DFT results

With PBEsol, we obtain for a neutral Sn-site vacancy (4-fold site) in SnZnO2 in P-1 (32-atom cell, chemical potentials of the pure elements) an E_form of 2.1 eV.

With r2SCAN, we obtain for the (110) surface of Hg2SeTe in Pmn21 (4.0 Å film) a computed direct gap Eg,dir of 2.144 eV.